{"compound": "GaP", "space_group": "Cmc2_1", "method": "DFT-r2SCAN", "bulk modulus K [GPa]": 88, "lab value": "GaP (F-43m): bulk modulus 89.3 GPa"}